Q: What does MACE-MPA-0 (machine-learned potential) give for BaCuSn<sub>3</sub> in I4mm, #107 (-0.5% biaxial strain in the (100) plane) (remark: without LO-TO splitting)?
A: The maximum zone-center phonon frequency (no LO-TO splitting) is 167 cm-1.

Task: estimate the EAM (force field) result for Ta<sub>5</sub>Pd<sub>2</sub> in I4/mmm, #139 (+1.6% biaxial strain in the (001) plane) (remark: without LO-TO splitting).
Answer: maximum zone-center phonon frequency (no LO-TO splitting) 156 cm-1

Q: What does hybrid DFT (HSE06) give for calcium wolframate in I4<sub>1</sub>/a, #88 (-1.5% uniaxial strain along [001])?
A: The cell length a is 5.282 Å, the c is 11.23 Å, the volumetric mass density is 6.104 g cm⁻³, the mean NN distance is 1.888 Å, the minimum distance from O to its nearest neighbors is 1.780 Å and the first-shell O bond distance (max.) is 1.780 Å.
Experimentally, unstrained CaWO4 (I41/a) has a density of 6060 kg/m³. Experimentally, unstrained CaWO4 (scheelite, I41/a) has a = 5.242, c = 11.372 Å (298 K, X-ray diffraction).

Task: estimate the DFT (PBEsol) result for MgCu2In2S5 in Cm (+4.5% biaxial strain in the (010) plane).
Answer: frequency of the lowest Γ-point optical mode (negative values denote imaginary frequencies) 49.99 cm-1

Task: estimate the DFT (r2SCAN) result for Sc<sub>2</sub>HgIn in Fm-3m, #225.
Answer: volume 22.0 Å³ per atom

Q: What does DFT (PBEsol) give for CdBe2S2Se in Imm2 (+1.6% uniaxial strain along [100])?
A: The frequency of the lowest Γ-point optical mode (negative values denote imaginary frequencies) is 83.85 cm-1, the mean clamped-ion dielectric constant is 6.202 and the long-wavelength refractive index n<sub>∞</sub> averaged over polarisation directions is 2.490.

Task: estimate the hybrid DFT (HSE06) result for In2AlN3 in P-3m1 (-1.6% biaxial strain in the (0001) plane).
Answer: calculated E<sub>gap</sub> 2.40 eV

Q: What does DFT (PBEsol) give for K<sub>2</sub>NaTa<sub>3</sub>O<sub>9</sub> in P-3m1, #164?
A: The bulk elastic modulus is 204 GPa.

Task: estimate the DFT (r2SCAN) result for RbY<sub>2</sub>CsS<sub>4</sub> in P-6m2, #187.
Answer: volume 28.2 Å³ per atom

Q: What does WC give for LaCuNiGe<sub>2</sub> in I-4m2, #119 (on the lattice of LaCuAuGe2)?
A: The density of states N(E) averaged over approximately E<sub>F</sub> ± 0.2 eV is 0.522 states/eV per atom.

Q: What does SevenNet-0+D3(BJ) (machine-learned potential) give for In<sub>7</sub>PAs<sub>6</sub> in R3m, #160 (+2% uniaxial strain along [11-20])?
A: The strain energy per atom is 1.767 meV per atom and the uniaxial stress (tension positive) is 0.974 GPa.

Task: estimate the rVV10 result for PtV<sub>2</sub>S<sub>4</sub>Se<sub>2</sub> in C2/m, #12.
Answer: frequency of the lowest Γ-point optical mode (negative values denote imaginary frequencies) 70.75 cm-1